We ran RPBE//rev-vdW-DF2 on the conversion of adsorbed Hf(NH)I3 and adsorbed hydrogen into adsorbed Hf(NH)I2 and adsorbed HI on Hf/N-terminated HfN(100) (remark: freeing the products takes more than this barrier; a reactant or product has no intact minimum) and found that its ETS − EIS, with the reactants adsorbed separately as the initial state is 2.97 eV.
We ran HSE06 on r2SCAN geometries on a Ga atom (neighbours O at 1.81, 1.88 and 1.92 Å; H at 1.53 Å; nearest metal Zn at 2.75 Å; 1.53 Å from the defect) at an O vacancy with two H 2.1 and 4.1 Å away (charge +2; as one H on metal and a hydroxyl; the missing O was bonded to 1 In and 2 Ga; the metals nearest to the vacant site are Ga at 2.4 Å, In at 2.5 Å, Ga at 2.6 Å, In at 3.2 Å and In at 3.3 Å) in amorphous oxide with a metal composition of In:Ga:Zn = 3:2:1 (remark: such values missed their lab check; a learned potential made the glass) and found that its ⁷¹Ga quadrupolar coupling constant C_Q is -34.1 MHz and its ηQ is 0.72.
We ran PBEsol on HSE06 geometries on the Si–H complex (Si_Hf–H_i) in HfZrO4 [No. 7] (polar orthorhombic phase, Hf and Zr in alternate (001) planes, charge 0, spin 1/2, about C1 symmetry, nucleus: Si with 3 O at 1.64 to 1.66 Å, part of the defect and with the most spin) (remark: this charge is never the stable one; the isotropic part lacks core polarization) and found that its ²⁹Si isotropic hyperfine coupling constant is -1003 MHz and its ²⁹Si dipolar hyperfine coupling T (A∥ = a_iso + 2T) is -50.3 MHz.
When an extra Sb atom in organosilicate glass (SiCOH) with one methyl group to three Si (mean over cells' lowest sites) is calculated with HSE06 on r2SCAN geometries (remark: not checked against measurements; the glass is a bond-switching model), the (2+/+) charge transition level above the VBM is 1.25 eV, the (+/0) charge transition level above the VBM is 3.15 eV and the (0/−) charge transition level above the VBM is 5.61 eV.
When antipolar o-Hf0.5Zr0.5O2 (Pbca) with 12.5% Y cation substitution compensated by 3.12% vacancies on the O sublattice (on a (111) polar-phase template at +2% epitaxial strain, in its own energetically favored orientation, one Hf14Zr14Y4O62 quasirandom configuration) is calculated with DFT (r2SCAN) (remark: not checked against measurements; the polar phase is strongly distorted), the ΔE vs. polar Pca21 film is -7.8 meV per formula unit.
When Mg on Sc's site in cubic Sc2O3 [Ia-3] (on the Sc site with 6 O neighbours at a mean 2.12 Å, net spin 1 μB at charge 0 and 0 μB at charge -1, in a metastable form at charge -1) is calculated with DD-r2SCAN (remark: the same atoms are lower as another defect; from an extrapolated curve; such barriers missed their lab check, and real ones can be far lower), the Eb,p (classical, CC diagram, q = -1 before capture) is 0.00 eV and the hole capture barrier from Marcus theory (initial charge state -1) is 0.00 eV.
We ran r2SCAN on HSE06 geometries on an Ir substitutional on Ga (IrGa) in ZB GaAs (charge +1, spin 1/2, about C3v symmetry, nucleus: Ga with 4 As at 2.45 to 2.46 Å, 7.97 Å from the atom with the most spin, mean of 3 alike) (remark: sensitive to the k-mesh; rough, as it's sensitive to the k-mesh; the isotropic part lacks core polarization; in a test radical the isotropic part was over 25% off the all-electron value) and found that its A_iso(⁶⁹Ga) is 25.8 MHz and its ⁶⁹Ga anisotropic hyperfine parameter b (A∥ = a + 2b) is 1.33 MHz.
When cobalt interstitial in amorphous SnO2 (EF at midgap) is calculated with r2SCAN+rVV10 on r2SCAN geometries (remark: not checked against measurements; a learned potential made the glass), the q of the most stable charge state is 2 e.